First-principles data

compound & space group & case & functional & remark & result \\
\hline
(0001) surface of fluorinated α-Al₂O₃, 10.2 F atoms/nm² & - & ligand transfer F* + BCl3 → Cl* + BFCl2, which hands Cl to a top Al atom (originally bonded to 2 O and 2 F), 1.37 nm² supercell & ωB97M-V//r2SCAN+rVV10 & not checked against measurements; the starting site has a lower form & relative energy of the most stable bound configuration found, referenced to the separated reactants -0.95 eV; E(separated products) − E(most strongly bound state found) 0.51 eV \\
cubic Y₂O₃ & Ia3̄, no. 206 & Al at the Y position neighboring Ge at the Y position (AlY–GeY), charge 0, spin 1/2, on the Y site with 6 O at a mean 2.28 Å and the Y site with 6 O at a mean 2.28 Å, about C1 symmetry, nucleus: O with 1 Ge at 1.89 Å and 3 Y at 2.37 to 2.47 Å, 1.89 Å from the atom with the most spin & r2SCAN on HSE06 geometries & this charge is never the stable one; in a test radical the isotropic part was over 25% off the all-electron value & isotropic ¹⁷O hyperfine constant A_iso -65.4 MHz; axial component of the ¹⁷O hyperfine tensor, (A∥ − A_iso)/2 -16.4 MHz \\
W & Im-3m & Al-O pair (Al on W's site and interstitial O), 108-site supercell, 3.64 Å apart, sharing 1 host neighbour, O beside 4 W & RPBE on rescaled r2SCAN geometries & not checked against measurements; the interaction reaches far, so further shells and periodic images may matter & binding energy of the complex (positive if association is favoured) 0.033 eV \\
amorphous Ga-Zn oxide (Ga:Zn = 5:1) & - & 60 Ga atoms, defect-free, quenched sample 4 & r²SCAN & such values missed their lab check; a learned potential made the glass & mean absolute ⁷¹Ga quadrupolar coupling constant C_Q over all sites 16.4 MHz; mean gallium-71 quadrupolar coupling magnitude C_Q for the 31 atoms with 4 oxygen nearest neighbours 17.8 MHz; mean gallium-71 quadrupolar coupling magnitude C_Q for the 28 atoms with 5 oxygen nearest neighbours 15.3 MHz \\